Simulation summary

orthorhombic MgBi2 (Cmcm) by a learned potential -> MLIP-relaxed energy of the most stable alternative polymorph from a structure search relative to the MLIP-relaxed crystal -54 meV/atom